Simulation summary

CaPd4Te2 in P42/mnm, no. 136
functional: r²SCAN, from the optical spectrum
plasma frequency ωp of the free electrons: 3.38 eV

CaCu6Ge2 in P4/mmm, no. 123
functional: r²SCAN, from the optical spectrum
plasma frequency ωp of the free electrons: 5.71 eV

In3S4 in R-3m, no. 166
functional: r²SCAN, from the optical spectrum
plasma frequency ωp of the free electrons: 3.40 eV

Ca2Rh12Sb7 in P-6, no. 174
functional: r²SCAN, from the optical spectrum
plasma frequency ωp of the free electrons: 1.77 eV

GeLiPt in Pnma, no. 62
functional: r²SCAN, from the optical spectrum
plasma frequency ωp of the free electrons: 5.01 eV

Co2Tb3Zn3 in Cmcm, no. 63, wavelength: 633, thickness: 10
functional: r²SCAN, from the optical spectrum
plasma frequency ωp of the free electrons: 2.28 eV

LaSr4Te5 in I4/mmm, no. 139
functional: r²SCAN+rVV10, from the optical spectrum
plasma frequency ωp of the free electrons: 2.04 eV

HgPPt5 in P4/mmm, no. 123, wavelength: 633, thickness: 10
functional: PBEsol, from the optical spectrum
plasma frequency ωp of the free electrons: 4.35 eV

FeGeV6 in Pm-3, no. 200
functional: r²SCAN, from the optical spectrum
plasma frequency ωp of the free electrons: 2.61 eV

Sc4Sb3Te in Cmmm
functional: r²SCAN+rVV10, from the optical spectrum
plasma frequency ωp of the free electrons: 3.47 eV

Ge6Mn6Sc in P6/mmm, no. 191
functional: r²SCAN, from the optical spectrum
plasma frequency ωp of the free electrons: 2.08 eV

GaPtSr2 in R3m, no. 160
functional: r²SCAN, from the optical spectrum
plasma frequency ωp of the free electrons: 4.21 eV

CuNi2Zr2 in Immm, no. 71
functional: r²SCAN, from the optical spectrum
plasma frequency ωp of the free electrons: 4.06 eV

Nb3Mo3AlSn in R3
functional: r²SCAN+rVV10, from the optical spectrum
plasma frequency ωp of the free electrons: 1.98 eV

Mo3Se4 in R-3, no. 148
functional: r²SCAN, from the optical spectrum
plasma frequency ωp of the free electrons: 0.96 eV

Al7Mg in Fm-3m, no. 225
functional: r²SCAN, from the optical spectrum
plasma frequency ωp of the free electrons: 10.03 eV